Computed values

compound  case  functional  remark  E$_{seg}$,min (from a substitutional site in bulk Al$_3$Sc, negative if bound) [eV]
Ru substituting for Al at the Σ3 (112)[1-10] symmetric tilt grain boundary in L12 Al3Sc  one solute atom per 1.64 nm²  PBEsol  not checked against measurements  -0.21